1. Al<sub>2</sub>Te<sub>3</sub> [No. 9]: r2SCAN net magnetization 0.00 μ_B/atom
2. IrMn<sub>3</sub>Pd<sub>2</sub> [No. 123]: PBE net magnetization 0.00 μ_B/atom
3. ilmenite-type CuO<sub>3</sub>V [No. 148]: PBE net magnetization 0.00 μ_B/atom
4. Bi<sub>3</sub>O<sub>7</sub>Sb [No. 2]: r2SCAN net magnetization 0.00 μ_B/atom
5. AuLa<sub>2</sub>O<sub>6</sub>Ru [No. 58]: r2SCAN net magnetization 0.00 μ_B/atom
6. KYZrS4 [Pmma]: r²SCAN+rVV10 net magnetization 0.00 μ_B/atom
7. CrPt6Ge [I-42m]: PBE net magnetization 0.39 μ_B/atom
8. K<sub>9</sub>O<sub>9</sub>Rh<sub>2</sub> [No. 12]: r2SCAN net magnetization 0.00 μ_B/atom